F on O's site next to Sr on Hf's site in monoclinic HfO2 (P21/c) (charge -1, on the O site with 3 Hf at 2.04 to 2.14 Å) was studied in DFT (r2SCAN) (remark: such values missed their lab check), where its defect-induced change in the 1s binding energy of one oxygen atom 2.3 Å from the center of the defect (initial-state model, relative to the perfect crystal) equals -0.48 eV, its defect-induced change in the 1s binding energy of one oxygen atom 2.4 Å from the center of the defect (initial-state model, relative to the perfect crystal) equals -0.77 eV, its defect-induced change in the 1s binding energy of one oxygen atom 2.5 Å from the center of the defect (initial-state model, relative to the perfect crystal) equals -0.68 eV, its defect-induced change in the 1s binding energy of one oxygen atom 2.8 Å from the center of the defect (initial-state model, relative to the perfect crystal) equals -0.69 eV, its defect-induced change in the 1s binding energy of one oxygen atom 3.0 Å from the center of the defect (initial-state model, relative to the perfect crystal) equals -0.61 eV and its defect-induced change in the 1s binding energy of one oxygen atom 3.1 Å from the center of the defect (initial-state model, relative to the perfect crystal) equals -0.06 eV.
Within DFT (r2SCAN), a La–Cl defect pair (La(Zr)–Cl(O)) in monoclinic ZrO2 (P2_1/c, No. 14) (net charge +2, at the O lattice position having 3 Zr atoms 2.05 to 2.16 Å away) (remark: such values missed their lab check) is found to have a defect-induced change in the 1s binding energy of one oxygen atom 4.3 Å from the center of the defect (initial-state model, relative to the perfect crystal) of 0.56 eV, an initial-state O 1s ΔBE referenced to the defect-free host (1 atom, distance to defect center 4.9 Å, algebraic minimum over 2 nonequivalent sites at that distance) of 0.58 eV and an initial-state chemical shift of the oxygen 1s binding energy, referenced to the perfect lattice, for the atom with the higher value of 2 distinct kinds lying 4.9 Å from the centre of the defect of 0.79 eV.
A vacancy–Ta defect pair (V(O)–Ta(Hf)) in HfZrO4 (Pc, No. 7) (polar orthorhombic phase, alternating Hf/Zr (001) layers, charge state -1, O site coordinated by 2 Hf (2.12–2.24 Å) and 2 Zr (2.15–2.26 Å)) was studied in DFT (r2SCAN) (remark: such values missed their lab check), where its defect-induced change in the 1s binding energy of one oxygen atom 4.1 Å from the center of the defect (initial-state model, relative to the perfect crystal) equals -0.26 eV and its defect-induced change in the 1s binding energy of one oxygen atom 4.3 Å from the center of the defect (initial-state model, relative to the perfect crystal) equals -0.24 eV.
Zr on Ga's site next to a vacancy of Ga in beta-Ga2O3 (C2/m) (charge -2, on the Ga site with 4 O at 1.84 to 1.87 Å) was studied in DFT (r2SCAN) (remark: such values missed their lab check), where its defect-induced change in the 1s binding energy of one oxygen atom 2.0 Å from the center of the defect (initial-state model, relative to the perfect crystal) equals -1.09 eV, its initial-state ΔEB(O 1s) w.r.t. perfect crystal (avg. of 2 atoms at r = 2.1 Å from defect center, lower-valued of 2 site types at this r) equals -1.06 eV, its initial-state O 1s core-level binding energy shift relative to the pristine crystal, averaged over 3 atoms at 2.1 Å from the defect center (higher value of 2 inequivalent site types at that distance) equals -1.03 eV and its O 1s binding-energy shift from the defect-free crystal in the initial-state approximation (average of 2 atoms 3.8 Å from the defect center) equals -1.95 eV.